monoclinic Cu₄Cd₂Si₂Te₃S₅ (space group Pm) was studied in PBEsol, where its heat of formation equals -0.33 eV per atom. Co2ZrGe2 (space group I4/mmm) was studied in PBEsol, where its softest optical mode frequency at q = 0 (negative if unstable) equals 143.6 cm^-1. cubic Pd₂P (space group Fm3̄m) was studied in PBEsol (remark: without LO-TO splitting), where its highest phonon wavenumber at q = 0 (without LO–TO splitting) equals 276 cm^-1. Within PET-MAD-S 1.6 (machine-learned potential), Hf substituting for Ti in TiNi2Sn (space group Fm-3m) (1 in 8) is found to have a substitutional energy of -0.07 eV. Within BEEF-vdW, a neutral vacancy on the S sublattice (site 1 of 2) in orthorhombic BaCu₂S₂ (space group Pnma) (40-atom cell, from the pure elements) (remark: doubtful: it includes the strain energy of another functional's geometry) is found to have a formation energy E_f of 2.90 eV. Li4Si2Se3S3 (space group P1) was studied in HSE06 (remark: doubtful: it includes the strain energy of another functional's geometry), where its heat of formation equals -1.06 eV per atom. Within PBEsol, Y at the Sr position in monoclinic SrAuSbSe₃ (space group P2₁/m) (1 in 4) is found to have a density of states N(E) averaged over approximately E_F ± 0.4 eV of 0.213 states/eV per atom. Within SevenNet-0 (machine-learned potential), La at the Hf position (6-fold site) in monoclinic Ca₄Hf₄O₁₁ (space group Pm) (1 in 8) is found to have a substitutional energy of -0.09 eV. The (010) surface of Te (space group P212121) (4.2 Å film) was studied in r2SCAN, where its calculated E_g^dir equals 1.260 eV. In the lab, bulk Te (hexagonal, P3121) shows a band gap of 0.33 eV. The (112̄0) face of rhombohedral La₂FePdO₆ (space group R3̄) (5.6 Å film) was studied in r2SCAN+rVV10 (remark: not the ground state), where its magnetization M equals 0.40 μ_B/atom. Within HSE06, cubic Ni₆Zn₂C (space group Fm3̄m) (remark: doubtful: it includes the strain energy of another functional's geometry) is found to have a heat of formation of -0.14 eV per atom. Within PBEsol, monoclinic CoPdAs₆ (space group C2/m) is found to have a cell volume per atom of 18.4 A^3/atom. The (0001) face of rhombohedral Ba₄Zn₂In (space group R3̄m) (9.3 Å film) was studied in HSE06 (remark: doubtful: it includes the strain energy of another functional's geometry), where its surface energy γ equals 0.24 J/m2. Within vdW-DF2, monoclinic Ca₂RhF₈ (space group C2/m) is found to have a magnetization M of 0.09 μ_B/atom. monoclinic CoNi₆Ge (space group Cm) (close pair) was studied in HSE06, where its maximum local spin moment equals 2.200 Bohr magnetons. The (100) face of orthorhombic Y₂Cu₂Ga (space group Immm) (4.1 Å film) was studied in HSE06 (remark: doubtful: it includes the strain energy of another functional's geometry), where its surface energy γ equals 1.29 J/m2. Within rVV10, a neutral Mo-on-V antisite (next to 6 S) in Mo2V2S7Se (space group P3m1) (36-atom cell) is found to have a density of states N(E) averaged over approximately E_F ± 0.4 eV of 0.304 states/eV per atom, a near-E_F spin polarization of -10.46 %, a net spin magnetisation per cell of 2.66 Bohr magnetons and a maximum local spin moment of 0.787 Bohr magnetons. The (100) face of tetragonal Y₄SiAs₂Se (space group I4̄m2) (8.6 Å film) was studied in r2SCAN, where its calculated E_gap equals 0.00 eV. Sn substituting for Al in Al2O3 (space group Pbcn) (1 in 16) was studied in DD-r2SCANH, where its calculated widest DOS gap near the Fermi level E_F equals 4.495 eV, its calculated energy gap between occupied and unoccupied states equals 2.699 eV, its net spin magnetisation per cell equals 1 Bohr magnetons and its maximum local spin moment equals 0.236 Bohr magnetons. Measurements on undoped Al2O3 (phase not stated) find a band gap of 9.0 eV. Within HSE06@PBE, the (11-20) surface of MgZnSSe (space group R3m) (8.0 Å film) is found to have a calculated E_gap of 3.54 eV. Ca4IrZn (space group C2/c) was studied in HSE06, where its density of states N(E) averaged over approximately E_F ± 0.4 eV equals 0.459 states/eV per atom. A (101̄0) slab of Ca₂YGa₆ (about 13 Å thick ({11-20} on the underlying hexagonal axes), with Sc for the outermost Ca) was studied in HSE06, where its E_vac − E_F equals 4.57 eV. Within PBEsol, Ba at the Cs position (next to 6 H) in trigonal Cs₃H₂Br (space group P3̄m1) (1 in 12) (remark: doubtful) is found to have a net spin magnetisation per cell of 0.445 Bohr magnetons and a maximum local spin moment of 0.009 Bohr magnetons. Within AM05, W2Mo4AlGa (space group Pmmm) (remark: doubtful: it includes the strain energy of another functional's geometry) is found to have a ΔE_mix vs. P42/mmc WMo₂Al and P42/mmc WMo₂Ga of -0.447 meV per atom. Within PBEsol, Ga substituting for N in AgBC4N4 (space group P-43m) (1 in 16) is found to have a substitutional energy of 4.18 eV. As at the S position (site 4 of 4) in a sheet of WMo₄S₄Se₆ (12.5% As) was studied in HISS (remark: doubtful: a hybrid seldom loses a moment, so this one has probably kept a false state from its start), where its calculated widest DOS gap near the Fermi level E_F equals 1.819 eV, its calculated energy gap between occupied and unoccupied states equals 0.000 eV, its net spin magnetisation per cell equals 0.000 Bohr magnetons and its maximum local spin moment equals 0.141 Bohr magnetons. Within LDA, the (0001) face of trigonal Ir₇Rh₂ (space group P3̄1m) (13.2 Å film) is found to have a density of states N(E) averaged over approximately E_F ± 0.2 eV of 1.226 states/eV per atom. The (110) surface of NpSe (space group Fm-3m) (10.1 Å film) was studied in r2SCAN, where its magnetization M equals 2.21 μ_B/atom. K substituting for Sr in SrLaAuSTe2 (space group Cmcm) (1 in 6) was studied in r2SCAN (remark: doubtful: the cells may differ in a second way, such as a distortion that only some of them made, so their differences needn't come from the stated change), where its calculated widest DOS gap near the Fermi level E_F equals 1.238 eV and its calculated energy gap between occupied and unoccupied states equals 0.000 eV. tetragonal GeSiC (space group I4₁md) was studied in PET-MAD-S 1.6 (machine-learned potential), where its cell volume per atom equals 13.9 A^3/atom. Within PBEsol, orthorhombic Cs₂PtSSe (space group Imm2) is found to have a heat of formation of -0.95 eV per atom. Within r2SCAN, a neutral vacancy on the Sc sublattice in hexagonal Sc₂ZrS₃ (space group P6₃/mmc) (36-atom cell) is found to have a density of states N(E) averaged over approximately E_F ± 0.4 eV of 0.434 states/eV per atom.